First-principles data

formula	space group	system	functional	remark	result
amorphous In-Zn-O with In:Zn = 5:1	-	Zn atom (neighbours O at 1.95, 1.96, 2.02 and 2.05 Å; nearest metal Zn at 3.10 Å), defect-free, quenched sample 7	LAK ΔSCF on r2SCAN geometries	not checked against measurements; a learned potential made the glass	Zn 2p core-level binding energy shift relative to the Zn average in the defect-free film 0.02 eV
amorphous Al2O3 on amorphous InGaZnO4	-	Zn atom (bonded to 1 H at 1.63 Å and 3 O at 1.97 to 2.03 Å; bonded to the added H; 5.9 Å into the amorphous InGaZnO4 from the interface) at an O vacancy with added 2 H (charge +2; 6.8 Å into the amorphous InGaZnO4 from the interface) in a stack	r2SCAN ΔSCF on HSE06 geometries	atoms' shifts narrowly missed their lab check; one small model of the interface; includes a wider rearrangement of the stack; atoms move off their sites	Zn 2p core-level shift with respect to the mean binding energy in the interior of a-InGaZnO₄ without the defect 0.77 eV
amorphous Ga-Zn-O with Ga:Zn = 1:5	-	Zn atom (with a share of the trapped electrons; neighbours O at 2.00, 2.05 and 2.12 Å; nearest metal Zn at 2.61 Å; 1.41 Å from the defect) at an O vacancy (charge 0; the missing O was bonded to 1 Ga and 3 Zn; nearest metals Zn at 1.4 Å, Zn at 1.8 Å, Zn at 1.9 Å, Ga at 3.0 Å and Zn at 3.4 Å)	LAK ΔSCF on r2SCAN geometries	not checked against measurements; a learned potential made the glass; includes a lasting rearrangement of the glass	Zn 2p core-level binding energy shift relative to the Zn average in the defect-free film -0.21 eV
amorphous mixed oxide of indium, gallium and zinc in the atomic proportions 2:1:1	-	Zn atom (neighbours O at 1.99, 2.02, 2.04, 2.05 and 2.15 Å; nearest metal Ga at 2.75 Å), defect-free, quenched sample 8	LAK ΔSCF on r2SCAN geometries	not checked against measurements; a learned potential made the glass	Zn 2p core-level binding energy shift relative to the Zn average in the defect-free film -0.56 eV
a-SiO₂-coated a-InGaZnO₄	-	Zn atom (bonded to 3 O at 2.00 to 2.07 Å and 1 S at 2.56 Å; bonded to the added S; 2.7 Å into the amorphous InGaZnO4 from the interface) at an O vacancy with added S (charge 0; 1.5 Å into the amorphous InGaZnO4 from the interface) in a stack	HSE06 ΔSCF	atoms' shifts narrowly missed their lab check; one small model of the interface	defect-induced shift in the Zn 2p binding energy of the same atom -0.15 eV
amorphous Ga-Zn-O with Ga:Zn = 5:1	-	Zn atom (neighbours O at 1.93, 2.00, 2.03 and 2.07 Å; nearest metal Ga at 2.83 Å), defect-free, quenched sample 4	HSE06 ΔSCF on r2SCAN geometries	not checked against measurements; a learned potential made the glass	Zn 2p core-level binding energy shift relative to the Zn average in the defect-free film 0.13 eV
amorphous In-Zn-O with In:Zn = 1:3	-	Zn atom (neighbours O at 1.99, 2.00 and 2.02 Å; H at 1.55 Å; nearest metal Zn at 2.93 Å; 1.55 Å from the defect) at interstitial H (charge -1; as H on metal; nearest metals Zn at 1.5 Å, Zn at 1.8 Å, Zn at 2.1 Å, Zn at 2.7 Å and Zn at 3.1 Å)	r2SCAN ΔSCF	not checked against measurements; a learned potential made the glass; usually not the lowest form at this charge; without the cell's charged background, about 0.2 eV higher per unit of positive charge	Zn 2p core-level binding energy shift relative to the Zn average in the defect-free film -0.06 eV
amorphous Ga-Zn-O with Ga:Zn = 1:1	-	Zn atom (neighbours O at 1.93, 1.95 and 2.06 Å; H at 1.61 Å; nearest metal Zn at 2.58 Å; 1.61 Å from the defect) at an O vacancy holding two H (charge 0; as two H on metals; the missing O was bonded to 2 Ga and 1 Zn; nearest metals Ga at 1.7 Å, Ga at 2.9 Å, Ga at 3.1 Å, Zn at 3.6 Å and Ga at 3.7 Å)	LAK ΔSCF on r2SCAN geometries	not checked against measurements; a learned potential made the glass; includes a lasting rearrangement of the glass	Zn 2p core-level binding energy shift relative to the Zn average in the defect-free film -0.06 eV
a-Al₂O₃-coated a-In₃GaZn₂O₈	-	Zn atom (bonded to 4 O at 1.92 to 2.20 Å; 2.9 Å from the defect's centre; 1.8 Å into the amorphous In3GaZn2O8 from the interface) at an In vacancy with added H (charge 0; 1.7 Å into the amorphous In3GaZn2O8 from the interface) in a stack	PBEsol ΔSCF on HSE06 geometries	atoms' shifts narrowly missed their lab check; one small model of the interface	Zn 2p core-level shift with respect to the mean binding energy in the interior of a-In₃GaZn₂O₈ without the defect 0.16 eV; initial-state part of ΔE_B(Zn 2p) w.r.t. the mean E_B of interior sites in amorphous In₃GaZn₂O₈ with the defect absent -0.04 eV; ΔBE(Zn 2p), final-state component, w.r.t. avg. BE inside defect-free a-In₃GaZn₂O₈ 0.20 eV
amorphous mixed oxide of indium, gallium and zinc in the atomic proportions 1:3:6	-	Zn atom (neighbours O at 1.95, 1.98 and 2.12 Å; H at 1.57 Å; nearest metal Zn at 2.58 Å; 1.57 Å from the defect) at interstitial H (charge -1; as H on metal; nearest metals Zn at 1.6 Å, Zn at 1.8 Å, Zn at 2.6 Å, Ga at 2.9 Å and Ga at 3.4 Å)	HSE06 ΔSCF on r2SCAN geometries	not checked against measurements; a learned potential made the glass; usually not the lowest form at this charge; includes a lasting rearrangement of the glass; without the cell's charged background, about 0.2 eV higher per unit of positive charge	Zn 2p core-level binding energy shift relative to the Zn average in the defect-free film 0.27 eV
beta-Ga2O3	C2/m	Al on Ga's site next to Zn on Ga's site, charge -1, on the Ga site with 6 O at 1.94 to 2.07 Å, atom: Zn with 6 O at 1.99 to 2.23 Å, part of the defect	PBEsol ΔSCF on r2SCAN geometries	such values missed their lab check, which had only other elements	Zn 2p binding energy minus that of zinc substituting for gallium in charge state -1 0.04 eV
zinc-blende SZn	F-43m, #216	H at an interstitial site, charge -1, atom: Zn with 1 H at 1.78 Å, 4 S at 2.35 to 2.67 Å and 1 Zn at 2.99 Å, 1.8 Å from the defect	PBEsol ΔSCF on r2SCAN geometries	such values missed their lab check, which had only other elements	Zn 2p XPS chemical shift relative to the defect-free host -0.82 eV
amorphous mixed oxide of indium, gallium and zinc in the atomic proportions 1:4:1	-	nearest metal to an H on metal at an O vacancy holding one H (charge -1; with two electrons trapped on metals)	HSE06 ΔSCF on r2SCAN geometries	not checked against measurements; a learned potential made the glass; without the cell's charged background, about 0.2 eV higher per unit of positive charge; some sites may ionize in a larger cell; some sites include a lasting rearrangement of the glass; most sites are probably less stable than at charge +1	lowest Zn 2p binding energy shift among 6 Zn sites with respect to the Zn average in the defect-free film -0.68 eV; shift in Zn 2p core-electron binding energy (ΔCEBE) from the Zn average of the film without defects, maximum of 6 zinc sites 0.49 eV; Zn 2p core-level binding energy shift relative to the Zn average in the defect-free film, averaged over the 3 sites bonded to 3 O and 1 H 0.08 eV; Zn 2p core-level binding energy shift relative to the Zn average in the defect-free film, averaged over the 3 sites bonded to 4 O and 1 H -0.11 eV
amorphous Ga-Zn-O with Ga:Zn = 1:2	-	Zn atom (neighbours O at 1.95, 1.98 and 2.03 Å; H at 1.63 Å; nearest metal Zn at 3.07 Å; 1.63 Å from the defect) at an O vacancy holding one H (charge -1; as H on metal; the missing O was bonded to 1 Ga and 3 Zn; nearest metals Zn at 1.8 Å, Zn at 1.9 Å, Ga at 2.3 Å, Zn at 2.4 Å and Zn at 3.3 Å)	HSE06 ΔSCF on r2SCAN geometries	not checked against measurements; a learned potential made the glass; metals trap two of the electrons, and in HSE06 such forms are almost never as stable as charge +1; includes a lasting rearrangement of the glass; without the cell's charged background, about 0.2 eV higher per unit of positive charge	Zn 2p core-level binding energy shift relative to the Zn average in the defect-free film -0.16 eV
amorphous mixed oxide of indium, gallium and zinc in the atomic proportions 5:1:6	-	Zn atom (with a share of the trapped electrons; neighbours O at 1.94, 1.95 and 2.03 Å; nearest metal In at 2.50 Å; 3.86 Å from the defect) at an O vacancy holding one H (charge -1; as H on metal; the missing O was bonded to 3 In and 1 Zn; nearest metals Zn at 1.7 Å, In at 1.9 Å, In at 2.7 Å, Zn at 3.1 Å and In at 3.2 Å)	r2SCAN ΔSCF	not checked against measurements; a learned potential made the glass; metals trap two of the electrons, and in HSE06 such forms are almost never as stable as charge +1; without the cell's charged background, about 0.2 eV higher per unit of positive charge	Zn 2p core-level binding energy shift relative to the Zn average in the defect-free film 0.13 eV
amorphous In-Zn-O with In:Zn = 1:5	-	Zn atom (with a share of the trapped electrons; neighbours O at 2.00, 2.04 and 2.09 Å; nearest metal Zn at 2.60 Å; 4.53 Å from the defect) at interstitial H (charge -1; as a hydroxyl; nearest metals Zn at 2.5 Å, Zn at 2.5 Å, Zn at 2.5 Å, Zn at 2.6 Å and Zn at 3.1 Å)	HSE06 ΔSCF on r2SCAN geometries	not checked against measurements; a learned potential made the glass; it may ionize in a larger cell; metals trap two of the electrons, and in HSE06 such forms are almost never as stable as charge +1; without the cell's charged background, about 0.2 eV higher per unit of positive charge	Zn 2p core-level binding energy shift relative to the Zn average in the defect-free film -0.15 eV